AuGaO2 (space group R-3m) by DFT-HSE06 -> net magnetization 0.00 μ_B/atom
hexagonal Li3NiCu5Ge3 (space group P-6m2, no. 187) by DFT-r2SCAN -> crystallographic density D_x 6.58 g/cc, formation energy ΔE_cp relative to the most competing phases 54 meV per atom, cohesive energy 3.53 eV/atom, density of states at the Fermi energy 0.27 per eV per atom
rhombohedral Zr2AuAl3 (space group R-3m, no. 166) by DFT-r2SCAN -> net magnetization 0.13 μ_B/atom
cubic CsAlO2 (space group Fd-3m, no. 227) by DFT-r2SCAN -> crystallographic density D_x 4.75 g/cc, formation energy ΔE_cp relative to the most competing phases -175 meV per atom
orthorhombic Ba2CrS4 (space group Cmcm, no. 63) by DFT-r2SCAN -> calculated direct band gap 0.70 eV
BeNiF5 (space group P4/n) by DFT-r2SCAN -> crystallographic density D_x 3.84 g/cc, formation energy ΔE_cp relative to the most competing phases 73 meV per atom, cohesive energy 4.38 eV/atom
tetragonal ordered W0.5Mo0.5O3 (space group P4mm, no. 99) by DFT-r2SCAN -> net magnetization 0.00 μ_B/atom
monoclinic Hf2OsRhP2 (space group P21/m, no. 11), wavelength: 633, thickness: 10 by DFT-r2SCAN -> minimum ħω_p over polarizations 2.04 eV, power reflection coefficient at 633 nm 52 %, Q_LSP (−ε′/ε″) at 633 nm 0.00, L* colour parameter 76, CIE a* 1, CIELAB b* 1
tetragonal HfCo4Ge2 (space group P42/mnm, no. 136), without spin polarization by DFT-PBE -> shear modulus 74 GPa, E 197 GPa
V2TcO6Cl2 (space group P-3m1) by r²SCAN+rVV10 -> V/N 16.2 Å³/atom
tetragonal Tl3Bi2O4I3 (space group P4/mmm, no. 123) by r²SCAN+rVV10 -> heat of formation -0.97 eV/atom
RbNaAu2O4 (space group Cmmm) by DFT-HSE06 -> calculated direct band gap 3.50 eV